Within r2SCAN meta-GGA, the (100) surface of Ni5Pt2 (space group C2/m) (ending in half a plane of Ni over Ni and Ni) is found to have a surface energy of 2.41 J/m².

Fe2PdBr6Cl2 (space group P-3) was studied in r²SCAN+U+rVV10, where its site moments (Fe) equals 3.74 μB, its site moments (Pd) equals -0.96 μB, its site moments (Br) equals 0.04 μB and its site moments (Cl) equals 0.18 μB.